Q: What does ωB97M-V//r2SCAN+rVV10 give for O2 adsorbed on amorphous Si3N4 with 4.3 F and 4.3 NH per nm² (coverage 0.86 per nm², intact) (remark: not checked against measurements; one small patch, and a learned potential made the glass; the surface is metastable, as it has a lower form; at best metastable, as a reacted form is lower in r2SCAN+rVV10)?
A: The electronic adsorption energy ΔE_ads, exothermic negative is -0.20 eV.

Q: What does rev-vdW-DF2 give for H2 on CO-precovered Ru(0001) (5.9 CO/nm²) (lateral cell area: 1.02 nm²) (remark: this method missed its lab check on clean surfaces)?
A: The adsorbate binding energy (negative = attractive) is -0.51 eV.

Q: What does optB88-vdW//rev-vdW-DF2 give for CH3C(CH2)CH3/θ-CuAl2(001) (Al termination, N precoverage 8.2 nm⁻²) (lateral cell area: 1.46 nm²) (remark: the same calculation in rev-vdW-DF2 missed its lab check on clean surfaces; the surface itself rearranges; the layer rearranges into a higher form than its reference, and a lower one may exist; the layer has a lower arrangement that the search missed; the search may have missed a lower arrangement of the layer; may include a further rebuilding of the surface)?
A: The adsorbate binding energy (negative = attractive) is -1.58 eV and the change in E_ads with respect to the pristine surface (positive = less strongly bound) is -0.54 eV.

Q: What does RPBE//rev-vdW-DF2 give for H2(ads) on Cl-precovered Mo(321) with an Cl areal density of 7.2 × 10^14 cm⁻² (lateral cell area: 1.11 nm²) (remark: the same calculation in rev-vdW-DF2 missed its lab check on clean surfaces)?
A: The adsorbate binding energy (negative = attractive) is -0.05 eV.